Computed values

[r2SCAN with HSE06 band edges] 4H-silicon carbide (#186), As-for-C substitution (As(C)), at the 2b Wyckoff position with 4 Si nearest neighbours, average distance 1.88 Å (remark: a further charge may be stable; this method missed its lab check): q_max (stable charge states) = 1 e, lower limit of the stable charge states = 0.00 e
[r2SCAN with HSE06 band edges] YAG (YAG), Ni-for-Al substitution (Ni(Al)), 16a site, CN = 6 (O), d_avg = 1.92 Å (remark: this method missed its lab check): q_max (stable charge states) = 1 e, lower limit of the stable charge states = -1 e
[r2SCAN with HSE06 band edges] alpha-Ga2O3 (R-3c), interstitial Cl (remark: a lower state may be missing; a further charge may be stable): q_max (stable charge states) = 5 e
[DD-RSH-CAM] anatase titanium dioxide (#141), Sn-for-Ti substitution (Sn(Ti)) (remark: the carriers may be the host's own; a charge may not be stable): q_max (stable charge states) = 2 e
[r2SCAN with HSE06 band edges] diamond-cubic germanium (#227), interstitial As atom (Asᵢ) (remark: a lower state may be missing; this method missed its lab check): q_max (stable charge states) = 1 e, lower limit of the stable charge states = -1 e
[r2SCAN with HSE06 band edges] Cu2O (Pn-3m), interstitial Co (remark: a lower state may be missing; a further charge may be stable): q_max (stable charge states) = 1 e, lower limit of the stable charge states = 0.00 e
[DD-RSH-CAM] sinoite (disilicon dinitride oxide), S-for-N substitution (S(N)) (remark: a further charge may be stable; this method missed its lab check): q_max (stable charge states) = 1 e, lower limit of the stable charge states = -3 e
[r2SCAN with HSE06 band edges] monoclinic ZrO2 (P21/c), Ag on Zr's site: q_max (stable charge states) = 1 e, lower limit of the stable charge states = -3 e
[DD-RSH-CAM] cubic boron phosphide, interstitial As atom (Asᵢ) (remark: a lower state may be missing; this method missed its lab check): q_max (stable charge states) = 1 e, lower limit of the stable charge states = -1 e
[DD-RSH-CAM] monoclinic HfO2 (P21/c), Ta on Hf's site (remark: a further charge may be stable; this method missed its lab check): q_max (stable charge states) = 1 e
[DD-RSH-CAM] diamond (carbon), substitutional P impurity (P(C)) (remark: a further charge may be stable; this method missed its lab check): q_max (stable charge states) = 1 e, lower limit of the stable charge states = 0.00 e
[DD-RSH-CAM] triclinic Ge₄Se₃S (#2), C-for-S substitution (C(S)), chemically ordered alloy (remark: a further charge may be stable): q_max (stable charge states) = 0.00 e, lower limit of the stable charge states = -2 e